wurtzite GaN, pair made of a Mg-on-Ga substitution and a Fe-on-Ga substitution (MgGa–FeGa), charge 0, spin 2, about Cs symmetry, nucleus: Fe with 4 N at 1.85 to 1.93 Å, part of the defect and with the most spin by PBEsol on HSE06 geometries (remark: transition-metal guests' couplings missed their lab check; the orbital term is left out, and may be large) → isotropic ⁵⁷Fe hyperfine coupling a -11.3 MHz, axial ⁵⁷Fe hyperfine coupling b (A∥ = a + 2b) -1.68 MHz